| Crystal | Space group | System | Theory | Remark | Result |
|---|---|---|---|---|---|
| Sb2AsS2 | C2/m, monoclinic | - | HSE06+D3(BJ) | doubtful: it includes the strain energy of another functional's geometry | energy of formation -0.25 eV/atom |
| In3SbTe6 | P21/m | Sn substituting for Sb, 1 in 4 | BEEF-vdW | - | substitution energy -0.36 eV |
| Ti5Ru | P63/mmc | - | HSE06 | doubtful: it includes the strain energy of another functional's geometry | energy of formation -0.19 eV/atom |
| LaTa2Fe3 | P4/mmm, tetragonal | - | PBEsol | - | lowest optical phonon at the zone centre (negative if imaginary) 54.29 cm⁻¹ |
| Ta3Nb2Au | P4/mmm, tetragonal | (101) surface, 12.6-Å-thick slab | r2SCAN+SOC | - | work function 3.61 eV |
| InTeS | Cmcm, orthorhombic | (110) surface, 11.3-Å-thick slab | r2SCAN | doubtful: it includes the strain energy of another functional's geometry | surface energy 0.50 J/m2 |
| Rb2AgCl7 | C2/m, monoclinic | (010) surface, 10.3-Å-thick slab | r2SCAN+D3(BJ)-ATM | - | electron affinity 6.33 eV |
| Co3Pd2Ni5 | Cm, monoclinic | neutral V_Ni (next to 4 Co and 8 Ni), 30-atom simulation cell | PBEsol | - | density of states within about 0.4 eV of the Fermi level 1.269 states/eV per atom; spin polarisation near the Fermi level -66.07 %; net spin moment of the cell 27.13 μB; largest spin moment on one atom 1.896 μB |
| HgZn3SSe3 | Cm, monoclinic | (010) surface, 10.0-Å-thick slab | EV93 | - | electron affinity 3.62 eV |
| In6GaNAs6 | Cm | neutral As vacancy (site 3 of 6), 42-atom cell, from the pure elements | r2SCAN+D4 | doubtful | defect formation energy 2.45 eV |
| MgRh3B | Amm2, orthorhombic | - | HSE03 | - | density of states within about 0.4 eV of the Fermi level 0.548 states/eV per atom |
| Ga4Te2SeS | - | neutral V_Ga (site 7 of 8) in a sheet, 32-atom simulation cell | r2SCAN+D3(BJ) | doubtful | work function 5.67 eV |